Calculated properties

crystal	case	functional	Si–Ge distance (bond to the surface, before recoil) [Å]	mean Si-Cl bond length within the group (before the kick) [Å]	net Bader charge on the group before the kick [e]
HCl-modified H:Si<sub>0.5</sub>Ge<sub>0.5</sub>(100)-(2×1) (3.3 added HCl/nm², originally one H per dimer atom)	recoil ejection of SiCl3 from the surface, whole SiCl<sub>3</sub> group kicked along the outward surface normal, 1 Si–Ge bond to the surface, group's Si atom 1.19 Å below the topmost atom, 1.22 nm² cell, 0 K	r2SCAN	2.38	2.05	-0.06